Calculated properties

[r2SCAN+rVV10] RbLiLa2Se4 (Cmcm): volume per atom = 30 Å³ per atom